Compound & Space group & Case & Functional & Remark & Result \\
\hline
InMg7 & P-6m2, no. 187 & - & LAK & - & density of states within about 0.2 eV of the Fermi level 0.378 states/eV per atom \\
B1 AlN & - & -2% uniaxial strain parallel to [110] & DFT-LDA & doubtful & mean electron effective mass 0.38 electron masses \\